Simulation summary

monoclinic CaInO2Cl (100) surface (C2/m), 16.2 Å slab; HISS; calculated smallest direct gap 4.075 eV
avogadrite (potassium fluoborate); HISS; calculated smallest direct gap 11.55 eV
monoclinic B3NPAs (010) surface (Cm), 8.9 Å slab; r²SCAN; calculated smallest direct gap 1.602 eV
orthorhombic BaSrMgAs2 (Cmc21); LDA; calculated smallest direct gap 1.025 eV